Calculated properties

Crystal & Symmetry & System & Functional & Remark & Result \\
\hline
Zn$_2$SSe & Cm, monoclinic & -1% biaxial strain in the (100) plane & MACE-MPA-0 (machine-learned potential) & - & E$_{strained}$ − E$_{unstrained}$ 1.851 meV/atom; mean biaxial stress (tension positive) -1.375 GPa \\
PbO & - & sheet, -3% uniaxial strain in its plane, at right angles to a shortest lattice vector & GGA-PBE & - & E$_{strained}$ − E$_{unstrained}$ -0.056 meV/atom; uniaxial stress (tension positive) 0.001 N/m \\
ZrCl$_4$ & P2/c, monoclinic & +1.2% uniaxial strain along [100] & LDA & - & E$_{strained}$ − E$_{unstrained}$ 0.210 meV/atom; applied uniaxial stress (σ > 0 for tension) 0.218 GPa \\
Nb$_2$MoVO$_8$ & Pm, monoclinic & +2% uniaxial strain along [100], other dimensions held & MACE-MPA-0 (machine-learned potential) & doubtful: it relaxed to a cell whose proportions differ from the given one's by over 8% & E$_{strained}$ − E$_{unstrained}$ 2.760 meV/atom; applied uniaxial stress (σ > 0 for tension) 3.504 GPa \\
HfNb$_2$VC$_4$ & R3m, rhombohedral & -1% biaxial strain in the (0001) plane & MACE-MPA-0 (machine-learned potential) & - & E$_{strained}$ − E$_{unstrained}$ 3.799 meV/atom; mean biaxial stress (tension positive) -5.552 GPa \\
Se & P3$_1$21, trigonal & -3% biaxial strain in the (0001) plane & PET-OMat-S+D3(BJ) (machine-learned potential) & - & E$_{strained}$ − E$_{unstrained}$ 4.495 meV/atom; mean biaxial stress (tension positive) -0.967 GPa \\
Ag$_2$CoSn & P4/nmm, tetragonal & +3.6% shear strain between [001] and [110] & PET-OMAD-S (machine-learned potential) & - & E$_{strained}$ − E$_{unstrained}$ 2.418 meV/atom; shearing stress (τ) 1.344 GPa \\
BiSbSe3 & - & sheet, +1.2% biaxial strain in its plane & revPBE & doubtful: it includes the strain energy of another functional's geometry & E$_{strained}$ − E$_{unstrained}$ -7.215 meV/atom \\
cinnabar-type HgSe & - & +1.5% biaxial strain in the (10-10) plane & MACE-MPA-0 (machine-learned potential) & - & E$_{strained}$ − E$_{unstrained}$ 0.361 meV/atom; mean biaxial stress (tension positive) 0.082 GPa \\
rocksalt AgBr & Fm$\bar{3}$m, cubic & -1% biaxial strain in the (111) plane & r²SCAN & - & E$_{strained}$ − E$_{unstrained}$ 0.600 meV/atom; mean biaxial stress (tension positive) -0.380 GPa \\
hexagonal Gd$_2$O$_3$ & P$\bar{3}$m1, trigonal & +0.8% uniaxial strain along [0001] & rigid-ion Morse (force field) & - & E$_{strained}$ − E$_{unstrained}$ 0.208 meV/atom; applied uniaxial stress (σ > 0 for tension) 0.548 GPa \\
AlNbTe$_4$ & I222, orthorhombic & +4.5% shear strain between [010] and [001] & optB88-vdW & - & E$_{strained}$ − E$_{unstrained}$ 1.751 meV/atom; shearing stress (τ) 0.345 GPa \\
NiO & Fm-3m & -1.6% biaxial strain in the (110) plane & rigid-ion Morse (force field) & not the ground state & E$_{strained}$ − E$_{unstrained}$ 5.890 meV/atom; mean biaxial stress (tension positive) -6.563 GPa \\
Y2ScAlO6 & P-6m2 & -0.5% biaxial strain in the (0001) plane & GGA-PBE & - & E$_{strained}$ − E$_{unstrained}$ 0.558 meV/atom; mean biaxial stress (tension positive) -1.267 GPa \\
21R-SiC & R3m, rhombohedral & +0.5% uniaxial strain along [0001] & MEAM (force field) & - & E$_{strained}$ − E$_{unstrained}$ 0.374 meV/atom; applied uniaxial stress (σ > 0 for tension) 2.310 GPa \\
D0a TaNi$_3$ & - & -1.2% uniaxial strain along [001] & PET-OMat-S (machine-learned potential) & - & E$_{strained}$ − E$_{unstrained}$ 1.445 meV/atom; applied uniaxial stress (σ > 0 for tension) -3.128 GPa \\
Hf3NbO8 & Pmm2 & -2.25% uniaxial strain along [001], other dimensions held & GGA-PBE & - & E$_{strained}$ − E$_{unstrained}$ 5.260 meV/atom; applied uniaxial stress (σ > 0 for tension) -6.560 GPa \\
B2 ScAl & Pm$\bar{3}$m, cubic & -1.5% biaxial strain in the (001) plane & MACE-MPA-0 (machine-learned potential) & - & E$_{strained}$ − E$_{unstrained}$ 3.110 meV/atom; mean biaxial stress (tension positive) -1.663 GPa \\
NbMoSe$_4$ & - & 2D form, -1.6% biaxial strain in its plane & PET-MAD-S 1.6 (machine-learned potential) & - & E$_{strained}$ − E$_{unstrained}$ 5.942 meV/atom; mean in-plane 2D stress (positive = tensile) -1.791 N/m \\
Ti$_2$TaNi$_2$Al$_{11}$ & P4mm, tetragonal & +3% biaxial strain in the (100) plane & EAM (force field) & - & E$_{strained}$ − E$_{unstrained}$ 3.905 meV/atom; mean biaxial stress (tension positive) 1.134 GPa \\
IrPt$_2$ & Immm, orthorhombic & +3% biaxial strain in the (001) plane, other dimensions held & PET-OMAD-S (machine-learned potential) & - & E$_{strained}$ − E$_{unstrained}$ 53.85 meV/atom; mean biaxial stress (tension positive) 17.79 GPa \\
ZnBi$_2$O$_6$ & Pmn2$_1$, orthorhombic & -2.4% uniaxial strain along [010] & GGA-PBE & - & E$_{strained}$ − E$_{unstrained}$ 2.071 meV/atom; applied uniaxial stress (σ > 0 for tension) -1.743 GPa \\
BaCaTi$_2$O$_6$ & P4/mmm, tetragonal & +1.5% uniaxial strain along [100] & GGA-PBEsol & - & E$_{strained}$ − E$_{unstrained}$ 2.037 meV/atom; applied uniaxial stress (σ > 0 for tension) 3.763 GPa \\
Cd4SSeTe2 & P3m1 & -0.75% biaxial strain in the (0001) plane & r²SCAN & - & E$_{strained}$ − E$_{unstrained}$ 1.003 meV/atom; mean biaxial stress (tension positive) -0.578 GPa \\
KNbO$_3$ & P4mm, tetragonal & -1% uniaxial strain along [100] & PET-OMat-S (machine-learned potential) & - & E$_{strained}$ − E$_{unstrained}$ 1.084 meV/atom; applied uniaxial stress (σ > 0 for tension) -2.348 GPa \\
In$_2$SeS & - & 2D form, +4% uniaxial strain in its plane, at right angles to a shortest lattice vector & GGA-PBEsol & - & E$_{strained}$ − E$_{unstrained}$ 8.433 meV/atom; uniaxial stress (tension positive) 2.015 N/m \\
Ti3NbO8 & P2/m & +3% biaxial strain in the (100) plane, other dimensions held & rVV10 & - & E$_{strained}$ − E$_{unstrained}$ 27.71 meV/atom; mean biaxial stress (tension positive) 12.22 GPa \\
Ru$_4$GeSi$_3$ & R3, rhombohedral & -0.75% uniaxial strain along [0001] & GGA-PBE & - & E$_{strained}$ − E$_{unstrained}$ 0.773 meV/atom; applied uniaxial stress (σ > 0 for tension) -2.350 GPa \\
Ga$_3$Al$_3$NP$_5$ & Cm, monoclinic & +3% uniaxial strain along [010] & GGA-PBE & - & E$_{strained}$ − E$_{unstrained}$ 6.534 meV/atom; applied uniaxial stress (σ > 0 for tension) 3.636 GPa \\
Na3ScF6 & P21/c & +2% biaxial strain in the (001) plane, other dimensions held & GGA-PBEsol & - & E$_{strained}$ − E$_{unstrained}$ 2.430 meV/atom; mean biaxial stress (tension positive) 2.040 GPa \\
3C-AlN & - & +1.6% biaxial strain in the (001) plane & MEAM (force field) & - & E$_{strained}$ − E$_{unstrained}$ 2.762 meV/atom; mean biaxial stress (tension positive) 2.505 GPa \\
In$_2$AlGaAsSb$_3$ & Amm2, orthorhombic & +1.8% shear strain between [001] and [010] & MACE-MPA-0 (machine-learned potential) & - & E$_{strained}$ − E$_{unstrained}$ 0.917 meV/atom; shearing stress (τ) 0.519 GPa \\